Simulation summary

## CoMnCr2O6 (space group R3)
r2SCAN+U and HSE06 results
maximum longitudinal piezoelectric modulus e: 0.37 C/m²
highest longitudinal piezoelectric charge constant d: 1.5 pC/N
maximum shear piezoelectric coefficient d: 2.7 pC/N
magnitude of the piezoelectric charge constant under hydrostatic pressure: 0.6 pC/N
maximum g33 over all directions: 14.6 mV m/N
maximum piezoelectric coupling k² for the thickness mode: 0.3 %

## Sr6YCr(BO3)6 (space group R-3), calculated at 300 K
r2SCAN+U results
median heat-carrier MFP: 24 nm
median group velocity of heat-carrying phonons: 3.0 km/s
median heat-carrier lifetime: 6.0 ps

## SrVOSe2 (space group C2/m)
r²SCAN results
nearest-neighbour bond length d(V–O): 1.78 angstrom
nearest-neighbour bond length d(Sr–O): 2.49 angstrom
nearest-neighbour bond length d(V–Se): 2.52 angstrom

## BaAg2SnTeS3 (space group P1), hole carriers
HSE06 + SOC results
thermoelectric power (TEP) at 300 K with doping of 1e+18 per cubic centimetre: 396 uV/K
thermoelectric power (TEP) at 300 K with doping of 1e+19 per cubic centimetre: 206 uV/K
thermoelectric power (TEP) at 300 K with doping of 1e+20 per cubic centimetre: 67 uV/K